Simulation summary

MgZn3O4 (Amm2), neutral O vacancy (next to 2 Mg and 2 Zn), 32-atom cell, from the pure elements
functional: PBE+D3(BJ)
remark: doubtful: it includes the strain energy of another functional's geometry
defect formation energy: 4.97 eV

monoclinic Zn3Mg3Te2Se4 (Cm, #8)
functional: DFT-PBEsol
enthalpy of formation: -0.80 eV/atom

orthorhombic Sc2Ta2GaAs (scandium tantalum gallium arsenide) (F222, #22), neutral Ga-on-As antisite defect, 36-atom cell
functional: DFT-PBE
avg. 1NN radial relaxation around the defect (+ outward, − inward): -0.004 Å
maximum host-atom displacement Δr_max: 0.059 Å

Co, film with its surfaces parallel to the (001) planes, about 14 Å thick
functional: LDA (VWN)
net magnetization: 1.61 μB/atom

monoclinic HfTa2Nb2C5 (hafnium tantalum niobium carbide) (Cm, #8), (010) face, 6.7 Å film
functional: PET-OMAD-S (machine-learned potential)
surface formation energy: 1.67 J m⁻²

ordered Sn0.5Ge0.5Se2, two-dimensional crystal
functional: PW91
IP: 5.77 eV

3R-InSe, Cd substitutional on In (site 1 of 2), 1 in 14
functional: r²SCAN+D3(BJ)-ATM
calculated largest gap near E_F: 0.625 eV
calculated highest occupied to lowest unoccupied eigenvalue gap: 0.000 eV
expt.: undoped InSe (γ, R3m): band gap 1.26 eV (single crystal, 300 K, direct)

orthorhombic TaWN2 (tantalum tungsten nitride) (Pmm2, #25), O substitutional on N (next to 6 Ta), 1 in 12
functional: r²SCAN+D3(BJ)
remark: doubtful: it includes the strain energy of another functional's geometry
substitutional energy: 0.03 eV

Bi2Sb4Te9 (P1)
functional: r²SCAN+D3(BJ)
calculated largest gap near E_F: 0.431 eV
calculated highest occupied to lowest unoccupied eigenvalue gap: 0.431 eV

hexagonal Mo-Ru compound MoRu (11-20) (P-6m2, #187), 4.2 Å film
functional: DFT-PBE
mean nearest-neighbour (NN) spacing: 2.540 Å
film thickness (nucleus to nucleus): 2.540 Å
separation of the closest pair of atoms: 2.502 Å

ZnSn2O5 (Cmcm), (001) surface, 15.6 Å film
functional: DFT-PBE
calculated minimum vertical band gap: 0.806 eV

InGaZnO4 (R3m), (11-20) surface, 8.3 Å film
functional: vdW-DF2
conduction band minimum below the vacuum level: 4.92 eV

rhombohedral AlGa4P2As3 (11-20) (R3m, #160), 3.9 Å film
functional: DFT (LDA)
surface formation energy: 0.72 J m⁻²

tetragonal WGeSi (I4mm, #107), Al substitutional on Ge, 1 in 9
functional: rev-vdW-DF2
remark: doubtful: it includes the strain energy of another functional's geometry
substitutional energy: -0.87 eV

cubic Li-Rh-Ga compound Li2RhGa (F-43m, #216), Pd substitutional on Rh, 1 in 8
functional: DFT-PBEsol
remark: doubtful
substitutional energy: -0.30 eV

monoclinic Ge2Sb4SeTe7 (Cm, #8)
functional: GLLB-SC
remark: doubtful
electron effective mass m*: 0.21 m0